First-principles data

| Crystal | Space group | System | Method | Surface energy [J/m²] |
|---|---|---|---|---|
| orthorhombic ordered Ge0.5Sn0.5O2(010) slab | Cmmm, no. 65 | 13.3 Å thin film | MACE-MPA-0 (machine-learned potential) | 1.02 |